Simulation summary

Within r²SCAN+U, Ba2SrY2Cu2PtO10 in C2/m, monoclinic is found to have a theoretical direct band gap of 2.00 eV and a bandgap calculated with spin–orbit coupling (SOC) of 1.81 eV.
Within HSE06, Ba6N2Se3 in R-3c, rhombohedral is found to have a theoretical direct band gap of 2.60 eV, a volumetric mass density of 5.38 g cm⁻³ and an energy relative to the most stable decomposition products of 12 meV/atom.
RbRhTe2 in R-3m, rhombohedral was studied in HSE06, where its theoretical direct band gap equals 1.27 eV and its bandgap calculated with spin–orbit coupling (SOC) equals 0.71 eV.
Ba4Ni3O9 in P321, trigonal was studied in r²SCAN+U, where its theoretical direct band gap equals 1.74 eV and its bandgap calculated with spin–orbit coupling (SOC) equals 1.70 eV.